DFT results

GdNiSi (I41md) by HSE06 → calculated bandgap energy 0.00 eV
Pd2In3 (P-3m1) by WC+SOC → calculated bandgap energy 0.00 eV